At the r²SCAN+U+rVV10 level, Ti3AtCl7 [P1] shows a Ti–Cl nearest-neighbor distance of 2.40 Å and a Ti–At nearest-neighbor distance of 2.90 Å. At the r²SCAN level, La4GaN2 [Cmcm] shows a La–N nearest-neighbor distance of 2.51 Å and a La–Ga nearest-neighbor distance of 3.04 Å.